[rev-vdW-DF2] P absorbed interstitially just under the (100) surface of Pd, 1.6 P atoms/nm², lowest-energy site within 2.15 Å below the surface (remark: a host atom moved far off its site; metastable, as a structure with a displaced host atom lies lower): lowest of the three vibrational frequencies of P (host atoms fixed) = 286 1/cm, vibrational wavenumber of P in the frozen host (intermediate mode of three) = 286 1/cm, frozen-host frequency of the hardest of the three vibrational modes of the phosphorus atom = 427 1/cm
[rev-vdW-DF2] P absorbed interstitially just under the (100) surface of Ir, 1.7 P atoms/nm², lowest-energy site within 2.15 Å below the surface (remark: the real surface reconstructs, unlike this one; a host atom moved far off its site): lowest of the three vibrational frequencies of P (host atoms fixed) = 177 1/cm, vibrational wavenumber of P in the frozen host (intermediate mode of three) = 347 1/cm, frozen-host frequency of the hardest of the three vibrational modes of the phosphorus atom = 424 1/cm
[rev-vdW-DF2] TS for inward diffusion of P into Si-terminated tetragonal WSi2(112), P coverage 1.2 atoms/nm², between the most stable surface site and the most stable subsurface site up to 2.15 Å deep (remark: rough, as the saddle is mainly a motion of other atoms; the saddle leads to a state with a displaced host atom): P local-mode frequency, lower of two normal to the migration path, host frozen = 360 1/cm, P vibrational frequency (higher of two transverse modes, frozen lattice) = 408 1/cm
[rev-vdW-DF2] P absorbed interstitially just under the (10-11) surface of Ru, 1.5 P atoms/nm², lowest-energy site 2.15–4.3 Å below the surface (remark: metastable, as a structure with a displaced host atom lies over 1 eV lower): lowest of the three vibrational frequencies of P (host atoms fixed) = 443 1/cm, vibrational wavenumber of P in the frozen host (intermediate mode of three) = 470 1/cm, frozen-host frequency of the hardest of the three vibrational modes of the phosphorus atom = 511 1/cm